1. Cl2 Cs2 H4 K3 Na1 (space group C2): DFT-PBEsol Debye temperature ΘD from the average sound velocity 146.2 K